Compound & Symmetry & Case & Method & Remark & Result \\
\hline
SrH2S4 & P-1 & - & rev-vdW-DF2 & - & mean atomic volume 20.1 Å3/atom \\
NaSbP2O8 & C2/m & - & r2SCAN meta-GGA & - & density 3.61 g/cm^3; E_compound − E_competing phases 9 meV/atom; cohesive energy per atom 4.89 eV/atom \\
ScZrC & R3 & - & a learned potential, on a structure that the potential relaxed and DFT didn't & - & MLIP-relaxed volume (no DFT relaxation) 16.88 Å3/atom; E_f (MLIP energy and geometry, not DFT-relaxed) -0.521 eV/atom; ΔE_MLIP vs. competing phases (MLIP-relaxed, not DFT-relaxed) 184 meV/atom \\
Sn2RaSe5 & Pbam & (201) facet & r²SCAN+rVV10 & perhaps lowered by a distortion & surface energy γ 0.36 J/m2 \\
Lu2Y3Ge5 & Cmcm & - & r2SCAN meta-GGA & - & density 7.39 g/cm^3; E_compound − E_competing phases 4 meV/atom; cohesive energy per atom 4.97 eV/atom; density of states at the Fermi energy 0.42 per eV per atom \\
ThYSi2 & P2_1/m & - & RPBE & - & adsorption energy of atomic nitrogen at the GGA-RPBE level -1.42 eV \\
ZrSr6O8 & Fm-3m & (211) facet & r2SCAN meta-GGA & on (211), C next to Sr, H to O & final-state energy for CH4 dissociation onto adjacent sites (r2SCAN) -0.51 eV \\
Mo6NdAs2S6 & R-3 & (11-20) facet & RPBE & - & RPBE molecular adsorption energy of H2 -0.23 eV \\
ordered Sr0.5Ca0.5SO4 & P-1 & (010) facet & r2SCAN meta-GGA & - & ionization potential (IP) 7.67 eV \\
w-boron nitride & P6_3mc & H_i & the study of a defect (r²SCAN, against HSE06's band edges) & - & formation energy of the defect with the Fermi level at mid-gap, under growth conditions that favour it 5.42 eV \\
Co2SiB2 & Cmmm & - & r2SCAN meta-GGA & - & ΔEf -0.07 eV/atom \\
WZrC2 & P6_3/mmc & (11-28) facet & r2SCAN meta-GGA & - & work function Φ 3.64 eV \\
Cd5Tl2Te8 & I-4m2 & Cu_i & r²SCAN+rVV10 & - & binding energy of a single interstitial Cu atom 0.00 eV; V(host + one Cu atom) − V(host) 19.4 Å³; difference in total cell magnetic moment (with minus without one interstitial Cu atom) 0.00 μ_B \\
SnIn2O5 & C2/c & (11-2) facet & r2SCAN meta-GGA & - & surface energy γ 1.27 J/m2 \\
Ni5V & P2/m & - & r2SCAN meta-GGA & - & mean atomic volume 10.8 Å3/atom \\
Sc5As2 & Cmcm & - & r2SCAN meta-GGA & - & density 4.34 g/cm^3; E_compound − E_competing phases 43 meV/atom; cohesive energy per atom 4.60 eV/atom; density of states at the Fermi energy 0.90 per eV per atom \\